compound  symmetry  case  theory  remark  computed E_gap [eV]  lab value
Ti₃GeO₈  #115  with the lattice vectors of Sn₃GeO₈  DFT (LDA)  -  1.84  -
Sn₂Bi₂STe₄  #160  with the lattice vectors of Ge₂Bi₂STe₄  DFT-HSE06  doubtful: so small a gap may close between the k-points  0.07  -
Ti₄MoAl₃  #139  -  DFT-HSE06  -  0.00  -
LaSn₂Sb  #123  -  r2SCAN+SOC  -  0.00  -
sphalerite ZnTe  -  +4.5% shear deformation between [001] and [110]  DD-r2SCANH  -  2.32  unstrained ZnTe (zinc blende, F-43m): band gap 2.25 eV
ZrTa₂Si₂  #127  -  DFT-HSE06  -  0.00  -
ScCdAg2  P4mm  -  DFT-HSE06  -  0.00  -
La₂Pd₂ZnHgGa₄  #21  -  DFT-HSE06  -  0.00  -
zinc blende BeTe  -  -0.75% uniaxial deformation along [001]  N12-SX  -  2.65  unstrained BeTe (F-43m): band gap 2.8 eV (indirect)
B4P2AsSb  Pmm2  -  DFT-PBEsol  -  0.56  -
H₃S₂  #1  P = 1.5 GPa  DFT (LDA)  -  3.43  -
Ba₃SiSe₂S₂O  #8  -  DFT-PBEsol  -  2.58  -